| Formula | Symmetry | Case | Theory | net magnetization [μB per atom] |
|---|---|---|---|---|
| Ni₃Cu₃Mn₂ | P4mm | - | LDA | 1.11 |
| Co₄MoTi | F4̄3m | - | PBE | 0.18 |
| CoRu | R3̄m | - | PBEsol | 0.00 |
| Co₈MoNb₃ | P4̄m2 | at 3 gigapascals | PBEsol | 0.00 |